{"formula": "tetragonal TiPbO₃", "sg": "P4mm, #99", "case": "vanadium replacing Ti, 1 of 8 replaced", "xc": "r2SCAN meta-GGA", "lattice parameter a [Å]": 3.833, "c lattice constant [Å]": 4.522, "mean distance between the dopant and its 5 nearest neighbours [Å]": 1.904, "change in average atomic volume [%]": 0.309}
{"formula": "In₃RhMg₃", "sg": "P6₃/mmc, #194", "case": "Zn(In) defect, 1 of 12 replaced", "xc": "r2SCAN meta-GGA", "lattice parameter a [Å]": 8.584, "c lattice constant [Å]": 4.451, "mean distance between the dopant and its 11 nearest neighbours [Å]": 3.036, "change in average atomic volume [%]": -1.978}
{"formula": "Ni₈Y₃La", "sg": "Cm, #8", "xc": "r2SCAN meta-GGA", "lattice parameter a [Å]": 8.778, "b [Å]": 5.068, "c lattice constant [Å]": 8.782}
{"formula": "Al₂CuAu₆", "sg": "Fmmm, #69", "xc": "r2SCAN meta-GGA", "lattice parameter a [Å]": 4.137, "b [Å]": 11.29, "c lattice constant [Å]": 12.46, "mass per unit volume [g/cm³]": 14.84, "mean nearest-neighbour (NN) spacing [Å]": 2.659, "shortest interatomic contact [Å]": 2.642}
{"formula": "PdRb₂O₂", "sg": "Immm, #71", "case": "F(O) defect, 1 of 14 replaced", "xc": "HSE06 hybrid DFT", "lattice parameter a [Å]": 3.224, "b [Å]": 6.252, "c lattice constant [Å]": 9.071, "mean distance between the dopant and its 2 nearest neighbours [Å]": 2.355, "change in average atomic volume [%]": 1.595}
{"formula": "Cu₇PdPt₄", "sg": "P-3m1, #164", "case": "Cd(Cu) defect (site 1 of 4), 3.57% Cd doping", "xc": "r2SCAN meta-GGA", "lattice parameter a [Å]": 2.704, "c lattice constant [Å]": 25.43, "mean distance between the dopant and its 12 nearest neighbours [Å]": 2.724, "change in average atomic volume [%]": 1.081}
{"formula": "Ti₄GeSb₇", "sg": "Pm, #6", "xc": "r2SCAN meta-GGA", "lattice parameter a [Å]": 7.161, "b [Å]": 3.847, "c lattice constant [Å]": 9.226}
{"formula": "NiRuSrSi₂", "sg": "I-4m2, #119", "xc": "r2SCAN meta-GGA", "lattice parameter a [Å]": 4.018, "c lattice constant [Å]": 10.83, "mass per unit volume [g/cm³]": 5.766, "mean nearest-neighbour (NN) spacing [Å]": 2.512, "shortest interatomic contact [Å]": 2.335}
{"formula": "trigonal GeSb₄Te₇", "case": "Si(Sb) defect (site 1 of 2), 1 of 16 replaced", "xc": "r²SCAN+rVV10", "lattice parameter a [Å]": 4.241, "c lattice constant [Å]": 24.01, "mean distance between the dopant and its 6 nearest neighbours [Å]": 2.967, "change in average atomic volume [%]": -1.837}
{"formula": "Pd₄Hf₃Ge₂Si₂", "sg": "C2/m, #12", "xc": "r2SCAN meta-GGA", "lattice parameter a [Å]": 7.877, "b [Å]": 13.23, "c lattice constant [Å]": 3.980}
{"formula": "WSnCu₆Se₈", "sg": "I-4m2, #119", "xc": "DFT (PBEsol)", "lattice parameter a [Å]": 7.921, "c lattice constant [Å]": 11.18}
{"formula": "tetragonal TiSrO₃", "case": "Br(O) defect (6-fold site), 1 of 24 replaced", "xc": "r2SCAN meta-GGA", "lattice parameter a [Å]": 5.524, "c lattice constant [Å]": 8.174, "mean distance between the dopant and its 2 nearest neighbours [Å]": 2.434, "change in average atomic volume [%]": 4.653}
{"formula": "Mo₇Nb", "sg": "P4/mmm, #123", "case": "W(Mo) defect (site 1 of 4), 1 of 28 replaced", "xc": "r2SCAN meta-GGA", "lattice parameter a [Å]": 4.478, "c lattice constant [Å]": 6.339, "mean distance between the dopant and its 8 nearest neighbours [Å]": 2.736, "change in average atomic volume [%]": 0.052}
{"formula": "NiAs-type AlAs", "sg": "P6₃/mmc, #194", "case": "Re(Al) defect, 1 of 36 replaced", "xc": "r2SCAN meta-GGA", "lattice parameter a [Å]": 3.768, "c lattice constant [Å]": 5.870, "mean distance between the dopant and its 6 nearest neighbours [Å]": 2.575, "change in average atomic volume [%]": -0.177}
{"formula": "Sb₄Se₃", "sg": "R-3m, #166", "xc": "r²SCAN+D3(BJ)", "lattice parameter a [Å]": 4.117, "c lattice constant [Å]": 40.46}
{"formula": "Hf₃SSe₃Te₂", "sg": "P3m1, #156", "case": "Cl(S) defect, 1 of 4 replaced", "xc": "r²SCAN+D3(BJ)", "lattice parameter a [Å]": 3.793, "c lattice constant [Å]": 19.18, "mean distance between the dopant and its 3 nearest neighbours [Å]": 2.715, "change in average atomic volume [%]": 0.143}